Calculated properties

With TASK on r²SCAN geometries, we obtain for MgZnO2 (Pmc21) with Hf on 6.25% of the Zn sites (1.3×10²¹ cm⁻³) (ordered alloy, periodic array of neutral dopants, at the undoped r2SCAN lattice, no spin-orbit coupling) (remark: not checked against measurements) a mean E − E$_{VBM}$ of the Hf d level in the CB of 7.06 eV, a lower edge of the resonant Hf d level in the CB with respect to the VBM of 6.55 eV, a top of the Hf d states in the conduction band, measured from the valence band maximum of 7.83 eV, an electron occupancy of the resonant Hf d level in the CB of 0.0 % and a percentage hafnium character of the resonant Hf d level in the conduction band of 49 %. Calculations on α-Ga$_{2}$O$_{3}$ (R-3c) containing 2.6×10²¹ cm⁻³ substitutional Hf on Ga sites (6.25% site fraction) (periodic neutral impurities, r2SCAN lattice of the undoped host, spin-orbit coupling neglected) with TASK on r²SCAN geometries (remark: not checked against measurements) yield a mean E − E$_{VBM}$ of the Hf d level in the CB of 7.17 eV, a lower edge of the resonant Hf d level in the CB with respect to the VBM of 6.91 eV, a top of the Hf d states in the conduction band, measured from the valence band maximum of 7.63 eV, an electron occupancy of the resonant Hf d level in the CB of 0.0 % and a percentage hafnium character of the resonant Hf d level in the conduction band of 65 %.